Calculated properties

diamond(111), with one H on each top C atom, Cl atom (in ClMoO2; bonded to Mo) of the adsorbed product of the step C-H* + MoO2Cl2 → C-MoO2Cl* + HCl, coverage 1.14 per nm² by r2SCAN ΔSCF on r2SCAN+rVV10 geometries (remark: not checked against measurements; the product may have lower forms) -> Cl 2p3/2 BE shift, initial-state part (reference: Cl bonded to Mo in gas-phase MoO2Cl2) -1.45 eV